{"compound": "CaPtGe", "space_group": "P21/c", "method": "r2SCAN", "absorption of a small sphere in water (400 to 700 nm) [μm²/μm³]": 19, "absorption of a small sphere in water (700 to 1350 nm) [μm²/μm³]": 4.4}
{"compound": "LaScCu2", "space_group": "R-3m", "method": "r2SCAN", "absorption of a small sphere in water (400 to 700 nm) [μm²/μm³]": 22, "absorption of a small sphere in water (700 to 1350 nm) [μm²/μm³]": 5.7}
{"compound": "Y2Rh5InAl2", "space_group": "P4/mbm", "method": "r2SCAN", "absorption of a small sphere in water (400 to 700 nm) [μm²/μm³]": 20, "absorption of a small sphere in water (700 to 1350 nm) [μm²/μm³]": 4.5}
{"compound": "Rh5In6", "space_group": "Immm", "method": "r2SCAN", "absorption of a small sphere in water (400 to 700 nm) [μm²/μm³]": 22, "absorption of a small sphere in water (700 to 1350 nm) [μm²/μm³]": 6.2}
{"compound": "Ca3Ga4Si2", "space_group": "C2/m", "method": "r2SCAN", "absorption of a small sphere in water (400 to 700 nm) [μm²/μm³]": 12, "absorption of a small sphere in water (700 to 1350 nm) [μm²/μm³]": 6.6}
{"compound": "BaMg3Pt", "space_group": "Pm-3m", "method": "r2SCAN", "absorption of a small sphere in water (400 to 700 nm) [μm²/μm³]": 18, "absorption of a small sphere in water (700 to 1350 nm) [μm²/μm³]": 11}
{"compound": "Mg5ZrRh6", "space_group": "Cmmm", "method": "r2SCAN", "absorption of a small sphere in water (400 to 700 nm) [μm²/μm³]": 19, "absorption of a small sphere in water (700 to 1350 nm) [μm²/μm³]": 6.6}
{"compound": "MgZrIr2", "space_group": "P4/mmm", "method": "r2SCAN", "absorption of a small sphere in water (400 to 700 nm) [μm²/μm³]": 14, "absorption of a small sphere in water (700 to 1350 nm) [μm²/μm³]": 3.5}
{"compound": "Mo2Rh3Ir3", "space_group": "Pm", "method": "r2SCAN", "absorption of a small sphere in water (400 to 700 nm) [μm²/μm³]": 5.6, "absorption of a small sphere in water (700 to 1350 nm) [μm²/μm³]": 2.8}
{"compound": "CoPt2", "space_group": "P-3m1", "method": "r2SCAN", "absorption of a small sphere in water (400 to 700 nm) [μm²/μm³]": 12, "absorption of a small sphere in water (700 to 1350 nm) [μm²/μm³]": 2.7}
{"compound": "Nb6MoNi", "space_group": "I4/mmm", "method": "r2SCAN", "absorption of a small sphere in water (400 to 700 nm) [μm²/μm³]": 11, "absorption of a small sphere in water (700 to 1350 nm) [μm²/μm³]": 2.7}
{"compound": "La5AlSe4", "space_group": "I4/m", "method": "r²SCAN+rVV10", "absorption of a small sphere in water (400 to 700 nm) [μm²/μm³]": 25, "absorption of a small sphere in water (700 to 1350 nm) [μm²/μm³]": 12}